Computed values

amorphous indium zinc oxide with an atomic In:Zn ratio of 1:3, Zn atom (neighbours O at 1.98, 2.00, 2.02 and 2.04 Å; H at 1.77 Å; nearest metal Zn at 3.00 Å; 1.77 Å from the defect) at an O vacancy holding two H (charge +1; as two H on metals; the missing O was bonded to 4 Zn; nearest metals Zn at 1.7 Å, Zn at 2.0 Å, Zn at 2.5 Å, Zn at 3.2 Å and Zn at 3.5 Å) by r2SCAN (remark: a learned potential made the glass; the structure isn't a minimum in HSE06; the isotropic part lacks core polarization; this form is never the stable one in HSE06) → isotropic HFCC of ⁶⁷Zn -49.4 MHz, ⁶⁷Zn HFC tensor principal value of least magnitude -36.2 MHz, intermediate-magnitude principal value of the ⁶⁷Zn hyperfine tensor -46.6 MHz, ⁶⁷Zn HFC tensor principal value of greatest magnitude -65.4 MHz
amorphous In-Ga-Zn-O (In:Ga:Zn = 1:1:2), Zn atom (bonded to 4 O; 3.78 Å from the defect) at an O vacancy holding two H (charge +2; as one H on metal and a hydroxyl; the missing O was bonded to 1 In and 3 Zn; nearest metals Zn at 2.0 Å, Zn at 2.0 Å, In at 2.1 Å, Zn at 2.4 Å and Zn at 3.6 Å) by LAK on r²SCAN geometries (remark: such values missed their lab check; a learned potential made the glass) → ⁶⁷Zn quadrupolar coupling constant C_Q -12.6 MHz
aqueous cleavage of the Ga-O bond of Ga(OH)2(H2O)-OZn(OH)(H2O)2 (a cluster model of an oxide of In, Ga, Zn or Sn, such as IGZO or ITO) by OH⁻, 3 additional explicit water molecules, 1 M etchant, hydrolysis by ωB97M-V/SMD//B3LYP-D4 (remark: this method missed its lab check; the metal has fewer neighbors than in many solids, so may react far more easily than its film; the metal may hold too few waters; ωB97M-V's barriers on metals are below measured ones; forms with a further bridge, which can be much lower, were left out) → Gibbs free energy barrier at 25 °C (largest rise from the reactants or any preceding minimum) 37.2 kJ mol⁻¹, log10 of the Eyring rate constant per bond (s⁻¹) at 25 °C and 1 M etchant 6.3
a shorted capacitor of polar (Pca21) Hf0.5Zr0.5O2 (001) between Ti-ended TiN(111) electrodes, 8 cation planes thick, ordered alloy, rock-salt TiN strained to fit the film, abrupt single-domain model, polarization counted from cubic fluorite, with 1 O added for each outermost cation at its top interface, polarized away from the top interface, planes counted from the interface that the polarization points away from by r²SCAN+rVV10 (remark: not checked against measurements; the film became distorted at an interface) → Fermi-level density of states of cation layer 1 0.023 per eV per cation, Fermi-level density of states of cation layer 2 0.0014 per eV per cation, Fermi-level density of states of cation layer 3 0.00011 per eV per cation, Fermi-level density of states of cation layer 4 5.1e-05 per eV per cation, Fermi-level density of states of cation layer 5 0.00050 per eV per cation, Fermi-level density of states of cation layer 6 0.0075 per eV per cation
am-InGaZnO4, O vacancy (charge +1; the missing O was bonded to 2 Ga and 1 Zn; nearest metals Ga at 1.7 Å, Ga at 1.8 Å, Zn at 2.0 Å, In at 3.7 Å and Zn at 3.8 Å) by HSE06 on r²SCAN geometries (remark: not checked against measurements; a learned potential made the glass; this form is never the stable one in HSE06) → standard deviation of the complete electron paramagnetic resonance line shape from hyperfine coupling to indium, gallium and hydrogen nuclei 60.1 mT, standard deviation σ of the entire In, Ga and H hyperfine pattern in ESR after removing the nucleus with the largest contribution 40.3 mT, PR_spin (fraction of cell, ≈170 atoms) 0.047
HCOOH adsorbed on bare rutile-phase TiO2(110), molecular adsorbate, areal density 0.87 nm⁻² by r²SCAN+rVV10 (remark: at best metastable, as a reacted form is lower in r2SCAN+rVV10) → surface distortion energy 0.47 eV, deformation energy of the adsorbate 0.35 eV, interaction energy between the distorted adsorbate and distorted surface -2.28 eV, change in nonlocal dispersion energy on adsorption -0.23 eV, change in vibrational zero-point energy (ZPE) due to adsorption 0.02 eV, harmonic wavenumber of the highest-frequency adsorbate mode 3070 1/cm
amorphous HfO2 with 6.7 OH per nm², N atom (in C8H25N4Sn; bonded to 2 C and Sn, and to Hf of the surface) of reacted Sn(NMe2)4 (turned into C8H25N4Sn (with H from the slab, on Hf and O)), coverage 0.84 per nm² by HSE06 ΔSCF on r²SCAN+rVV10 geometries (remark: its lab check passed, but had no case like this; one small patch, and a learned potential made the glass; other products may be lower) → N 1s core ionization energy (relative to the vacuum level of the surface with no adsorbate, calibrated using one experimental peak) 402.81 eV
beta-Si3N4, vacancy on the N sublattice adjacent to a Ge atom occupying a Si lattice site, charge +1, on the N site with 3 Si at 1.73 to 1.74 Å, atom: Si with 3 N at 1.72 to 1.75 Å, 1.7 Å from the defect by PBEsol ΔSCF on r²SCAN geometries (remark: such values missed their lab check; the frozen core may make Si's shifts 10 to 20% too large) → ΔEB(Si 2p) relative to the perfect crystal 0.25 eV